DFT results

DFT (PBEsol) run on Mo2CoNi2 (I4mm) finished: net magnetization = 0.36 μ_B/atom
DFT (PBEsol) run on LaMn₂Ge₂ (I4/mmm), (001) plane strained biaxially by -1.5% finished: net magnetization = 0.83 μ_B/atom; vs lab value: unstrained LaMn2Ge2 (ThCr2Si2 type, I4/mmm): saturation moment per atom = 0.6 μB (powder, 4.2 K, at 20 kOe, Faraday method)